Simulation summary

With r²SCAN, we obtain for MoNi4Pd3 (space group I4/mmm) a molybdenum 4d occupation number per atom of 5.2, a band center ε_4d − EF of occupied Mo states of -3.45 eV, a nickel 3d occupation number per atom of 8.8, a band center ε_3d − EF of occupied Ni states of -1.85 eV, a palladium 4d occupation number per atom of 9.3 and a band center ε_4d − EF of occupied Pd states of -3.42 eV. With r²SCAN, we obtain for RhIn2S4 (space group Imma) an indium 5s occupation number per atom of 1.1, a band center ε_5s − EF of occupied In states of -6.67 eV, an indium 5p occupation number per atom of 1.5, a rhodium 4d occupation number per atom of 7.9, a band center ε_4d − EF of occupied Rh states of -3.07 eV and a sulfur 3p occupation number per atom of 4.5. With r2SCAN+U, we obtain for CuCa2Po4O10Cl2 (space group P-1) an oxygen 2p occupation number per atom of 5.0 and a centre of gravity of the occupied O 2p states with respect to the top of the valence band of -2.35 eV. Calculations on InRb3OS2 (space group C2/m) with r2SCAN+rVV10 yield a rubidium 4p occupation number per atom of 6.0, a centre of gravity of the occupied Rb 4p states with respect to the top of the valence band of -10.25 eV, an indium 5s occupation number per atom of 0.8, a centre of gravity of the occupied In 5s states with respect to the top of the valence band of -4.78 eV, an indium 5p occupation number per atom of 1.3 and a centre of gravity of the occupied In 5p states with respect to the top of the valence band of -3.98 eV. With r²SCAN, we obtain for La4ZnGeO (space group Cmcm) a lanthanum 5d occupation number per atom of 2.1, a band center ε_5d − EF of occupied La states of -1.76 eV, a lanthanum 4f occupation number per atom of 0.2, a band center ε_4f − EF of occupied La states of -2.00 eV, a zinc 3d occupation number per atom of 9.9 and a band center ε_3d − EF of occupied Zn states of -7.06 eV. Calculations on Pt3Ir3Zr10 (space group P-62m) with r²SCAN yield a zirconium 4d occupation number per atom of 3.0, a band center ε_4d − EF of occupied Zr states of -2.25 eV, an iridium 5d occupation number per atom of 7.9, a band center ε_5d − EF of occupied Ir states of -3.17 eV, a platinum 5d occupation number per atom of 8.8 and a band center ε_5d − EF of occupied Pt states of -4.21 eV. Calculations on Rh2Mg2Ca (space group P4/mbm) with r²SCAN yield a rhodium 4d occupation number per atom of 9.0 and a band center ε_4d − EF of occupied Rh states of -1.61 eV. With r2SCAN+rVV10, we obtain for HfLa3Se6 (space group Pnnm) a lanthanum 5d occupation number per atom of 1.9, a lanthanum 4f occupation number per atom of 0.2, a band center ε_4f − EF of occupied La states of -3.06 eV, a hafnium 5d occupation number per atom of 2.7, a selenium 4p occupation number per atom of 4.5 and a band center ε_4p − EF of occupied Se states of -3.97 eV. Calculations on SnPd2O6 (space group C2/m) with r2SCAN+rVV10 yield a palladium 4d occupation number per atom of 7.9, a centre of gravity of the occupied Pd 4d states with respect to the top of the valence band of -3.51 eV, a tin 5s occupation number per atom of 0.7, a centre of gravity of the occupied Sn 5s states with respect to the top of the valence band of -6.21 eV, a tin 5p occupation number per atom of 0.8 and a centre of gravity of the occupied Sn 5p states with respect to the top of the valence band of -4.07 eV. Calculations on Ba3TeO4Cl2 (space group Amm2) with r²SCAN yield a chlorine 3p occupation number per atom of 5.8, a centre of gravity of the occupied Cl 3p states with respect to the top of the valence band of -2.46 eV, an oxygen 2p occupation number per atom of 5.2 and a centre of gravity of the occupied O 2p states with respect to the top of the valence band of -1.77 eV. With r²SCAN, we obtain for ZnPd6Mg5 (space group Immm) a palladium 4d occupation number per atom of 9.6, a band center ε_4d − EF of occupied Pd states of -3.28 eV, a zinc 3d occupation number per atom of 10 and a band center ε_3d − EF of occupied Zn states of -7.31 eV. Calculations on Nb2NiCa2O8 (space group C2/c) with r2SCAN+U yield a nickel 3d occupation number per atom of 8.2, a centre of gravity of the occupied Ni 3d states with respect to the top of the valence band of -2.50 eV, a niobium 4d occupation number per atom of 2.5, a centre of gravity of the occupied Nb 4d states with respect to the top of the valence band of -3.63 eV, an oxygen 2p occupation number per atom of 5.0 and a centre of gravity of the occupied O 2p states with respect to the top of the valence band of -2.30 eV. With r²SCAN, we obtain for AuBa2Ge3 (space group P-6m2) a germanium 4p occupation number per atom of 3.3 and a band center ε_4p − EF of occupied Ge states of -2.43 eV. Calculations on InBiS2 (space group P2_1/m) with r2SCAN+rVV10 yield an indium 5p occupation number per atom of 1.6, a sulfur 3p occupation number per atom of 4.7 and a band center ε_3p − EF of occupied S states of -3.33 eV. With r²SCAN, we obtain for NbRuBa2O6 (space group Fm-3m) a barium 5p occupation number per atom of 5.9, a band center ε_5p − EF of occupied Ba states of -12.40 eV, a ruthenium 4d occupation number per atom of 6.2, a band center ε_4d − EF of occupied Ru states of -2.93 eV, a niobium 4d occupation number per atom of 2.7 and a band center ε_4d − EF of occupied Nb states of -5.37 eV. Calculations on Sc3HfPt2 (space group Pmc21) with r²SCAN yield a scandium 3d occupation number per atom of 1.9, a band center ε_3d − EF of occupied Sc states of -1.95 eV, a hafnium 5d occupation number per atom of 3.0, a band center ε_5d − EF of occupied Hf states of -2.20 eV, a platinum 5d occupation number per atom of 8.9 and a band center ε_5d − EF of occupied Pt states of -3.99 eV. Calculations on Ga3CuCa3Si2 (space group P-62m) with r²SCAN yield a silicon 3p occupation number per atom of 3.5 and a band center ε_3p − EF of occupied Si states of -2.31 eV. Calculations on Ga2Zn6Cu (space group Immm) with r²SCAN yield a copper 3d occupation number per atom of 9.8, a band center ε_3d − EF of occupied Cu states of -3.46 eV, a zinc 3d occupation number per atom of 10, a band center ε_3d − EF of occupied Zn states of -7.47 eV, a gallium 4s occupation number per atom of 1.6 and a band center ε_4s − EF of occupied Ga states of -6.67 eV. With r2SCAN+rVV10, we obtain for CsRbZnI4 (space group P21/m) a cesium 5p occupation number per atom of 6.0, a centre of gravity of the occupied Cs 5p states with respect to the top of the valence band of -7.46 eV, a rubidium 4p occupation number per atom of 6.0, a centre of gravity of the occupied Rb 4p states with respect to the top of the valence band of -9.96 eV, a zinc 3d occupation number per atom of 10 and a centre of gravity of the occupied Zn 3d states with respect to the top of the valence band of -6.02 eV. With r²SCAN, we obtain for Sr3MgZn3 (space group Cmcm) a zinc 3d occupation number per atom of 10 and a band center ε_3d − EF of occupied Zn states of -7.30 eV. Calculations on zirconium diphosphide (ZrP2) (space group I4/mcm) with r²SCAN yield a zirconium 4d occupation number per atom of 3.0, a band center ε_4d − EF of occupied Zr states of -2.99 eV, a phosphorus 3p occupation number per atom of 3.6 and a band center ε_3p − EF of occupied P states of -3.41 eV. Calculations on Mn8Nb3Ta (space group P1) with r²SCAN yield a tantalum 5d occupation number per atom of 4.1, a band center ε_5d − EF of occupied Ta states of -2.06 eV, a niobium 4d occupation number per atom of 4.4, a band center ε_4d − EF of occupied Nb states of -1.99 eV, a manganese 3d occupation number per atom of 5.7 and a band center ε_3d − EF of occupied Mn states of -2.86 eV. Calculations on V4O13P2 (space group P1) with r2SCAN+U yield a vanadium 3d occupation number per atom of 3.0, a centre of gravity of the occupied V 3d states with respect to the top of the valence band of -3.49 eV, a phosphorus 3p occupation number per atom of 1.0, a centre of gravity of the occupied P 3p states with respect to the top of the valence band of -6.64 eV, an oxygen 2p occupation number per atom of 4.9 and a centre of gravity of the occupied O 2p states with respect to the top of the valence band of -4.13 eV. With r²SCAN, we obtain for Zn3Ni13 (space group Amm2) a nickel 3d occupation number per atom of 8.9, a band center ε_3d − EF of occupied Ni states of -2.07 eV, a zinc 3d occupation number per atom of 10 and a band center ε_3d − EF of occupied Zn states of -7.43 eV.